First-principles data

one adsorbed ruthenium atom at a step with a triangular microfacet (B type) on the (111) surface of silver by transition-state theory on PBEsol with r2SCAN+rVV10's prefactor (remark: the same calculation in r2SCAN+rVV10 missed its lab check on barriers; the adatom is metastable, as it's lower once it enters or rearranges the surface) => rate per path of descending the step by a hop (25 °C) 0.051 s⁻¹, rate per path of descending the step by a hop (100 °C) 27 s⁻¹, rate per path of descending the step by a hop (250 °C) 34000 s⁻¹, rate per path of descending the step by a hop (400 °C) 1.8e+06 s⁻¹
one adsorbed iron atom at a step with a triangular microfacet (B type) on the (0001) surface of titanium by transition-state theory on RPBE with PBEsol's prefactor (remark: the same calculation in r2SCAN+rVV10 missed its lab check on barriers; the adatom is metastable, as it's lower once it enters or rearranges the surface; functionals disagree on its spin) => rate per path of descending the step by a hop (25 °C) 3e-10 s⁻¹, rate per path of descending the step by a hop (100 °C) 7.6e-06 s⁻¹, rate per path of descending the step by a hop (250 °C) 0.81 s⁻¹, rate per path of descending the step by a hop (400 °C) 490 s⁻¹
a single Ag adatom at an A step (with a square microfacet) of Ru(0001) by transition-state theory on PBEsol (remark: the same calculation in r2SCAN+rVV10 missed its lab check on barriers) => rate per path of descending the step by a hop (25 °C) 170000 s⁻¹, rate per path of descending the step by a hop (100 °C) 4.1e+06 s⁻¹, rate per path of descending the step by a hop (250 °C) 1.5e+08 s⁻¹, rate per path of descending the step by a hop (400 °C) 1.2e+09 s⁻¹
a single W adatom at a close-packed step of Pt(100) by transition-state theory on r2SCAN+rVV10 (remark: this method missed its lab check on barriers; the adatom is metastable, as it's lower once it enters or rearranges the surface) => rate per path of descending the step by a hop (25 °C) 2.7e-26 s⁻¹, rate per path of descending the step by a hop (100 °C) 1.2e-18 s⁻¹, rate per path of descending the step by a hop (250 °C) 6.6e-10 s⁻¹, rate per path of descending the step by a hop (400 °C) 4.5e-05 s⁻¹
isolated Au adatom at a close-packed step edge of Ir(100) by transition-state theory on RPBE with r2SCAN+rVV10's prefactor (remark: the same calculation in r2SCAN+rVV10 missed its lab check on barriers) => rate per path of descending the step by a hop (25 °C) 1500 s⁻¹, rate per path of descending the step by a hop (100 °C) 100000 s⁻¹, rate per path of descending the step by a hop (250 °C) 1.3e+07 s⁻¹, rate per path of descending the step by a hop (400 °C) 1.8e+08 s⁻¹
isolated Sb adatom at a close-packed step edge of Ni(100) by transition-state theory on r2SCAN+rVV10 with RPBE's prefactor (remark: this method missed its lab check on barriers) => rate per path of descending the step by a hop (25 °C) 2.5e-10 s⁻¹, rate per path of descending the step by a hop (100 °C) 6.6e-06 s⁻¹, rate per path of descending the step by a hop (250 °C) 0.71 s⁻¹, rate per path of descending the step by a hop (400 °C) 440 s⁻¹
Cr monomer at an A step (square microfacet) on Pd(111) by transition-state theory on r2SCAN+rVV10 with PBEsol's prefactor (remark: this method missed its lab check on barriers; the slab's magnetism may be an artefact) => rate per path of descending the step by a hop (25 °C) 560 s⁻¹, rate per path of descending the step by a hop (100 °C) 49000 s⁻¹, rate per path of descending the step by a hop (250 °C) 7.8e+06 s⁻¹, rate per path of descending the step by a hop (400 °C) 1.3e+08 s⁻¹
Bi monomer at an A step (square microfacet) on Cu(111) by transition-state theory on PBEsol with r2SCAN+rVV10's prefactor (remark: the same calculation in r2SCAN+rVV10 missed its lab check on barriers) => rate per path of descending the step by a hop (25 °C) 23 s⁻¹, rate per path of descending the step by a hop (100 °C) 3100 s⁻¹, rate per path of descending the step by a hop (250 °C) 830000 s⁻¹, rate per path of descending the step by a hop (400 °C) 1.8e+07 s⁻¹
a single Al adatom at a B step (with a triangular microfacet), with W in every second site of its edge, of Al(111) by transition-state theory on r2SCAN+rVV10 (remark: this method missed its lab check on barriers; the added element's arrangement is assumed; only a scale, as the barrier is under 3 kT) => rate per path of descending the step by a hop (250 °C) 3.3e+11 s⁻¹, rate per path of descending the step by a hop (400 °C) 5.2e+11 s⁻¹
a single Mn adatom at a B step (with a triangular microfacet) of Au(111) by transition-state theory on r2SCAN+rVV10 (remark: this method missed its lab check on barriers; the adatom is metastable, as it's lower once it enters or rearranges the surface) => rate per path of descending the step by a hop (25 °C) 4e+06 s⁻¹, rate per path of descending the step by a hop (100 °C) 5.8e+07 s⁻¹, rate per path of descending the step by a hop (250 °C) 1.2e+09 s⁻¹, rate per path of descending the step by a hop (400 °C) 6.7e+09 s⁻¹
one adsorbed nickel atom at a step with a triangular microfacet (B type) on the (111) surface of rhodium by transition-state theory on r2SCAN+rVV10 with PBEsol's prefactor (remark: this method missed its lab check on barriers; the slab's magnetism may be an artefact) => rate per path of descending the step by a hop (25 °C) 30 s⁻¹, rate per path of descending the step by a hop (100 °C) 4600 s⁻¹, rate per path of descending the step by a hop (250 °C) 1.4e+06 s⁻¹, rate per path of descending the step by a hop (400 °C) 3.4e+07 s⁻¹
one adsorbed manganese atom at a step with a triangular microfacet (B type) on the (0001) surface of osmium by transition-state theory on PBEsol with r2SCAN+rVV10's prefactor (remark: the same calculation in r2SCAN+rVV10 missed its lab check on barriers) => rate per path of descending the step by a hop (25 °C) 780 s⁻¹, rate per path of descending the step by a hop (100 °C) 64000 s⁻¹, rate per path of descending the step by a hop (250 °C) 9.8e+06 s⁻¹, rate per path of descending the step by a hop (400 °C) 1.6e+08 s⁻¹
a single Zr adatom at a B step (with a triangular microfacet) of Zr(0001) by transition-state theory on r2SCAN+rVV10 with PBEsol's prefactor (remark: this method missed its lab check on barriers; the slab's magnetism may be an artefact) => rate per path of descending the step by a hop (25 °C) 1.8e-12 s⁻¹, rate per path of descending the step by a hop (100 °C) 1.1e-07 s⁻¹, rate per path of descending the step by a hop (250 °C) 0.034 s⁻¹, rate per path of descending the step by a hop (400 °C) 37 s⁻¹
one adsorbed silver atom at a step with a triangular microfacet (B type) on the (0001) surface of rhenium by transition-state theory on r2SCAN+rVV10 (remark: this method missed its lab check on barriers) => rate per path of descending the step by a hop (25 °C) 5.5e+06 s⁻¹, rate per path of descending the step by a hop (100 °C) 6.2e+07 s⁻¹, rate per path of descending the step by a hop (250 °C) 9.8e+08 s⁻¹, rate per path of descending the step by a hop (400 °C) 4.5e+09 s⁻¹